Benchmark for CsHg (P-1)

Density
- calculated, r2SCAN+rVV10: 6.06 g/cm³
- calculated, r²SCAN: 5.67 g/cm³
- calculated, GGA-PBE: 5.25 g/cm³
- experiment: 5.91 g/cm³ (KHg type, triclinic)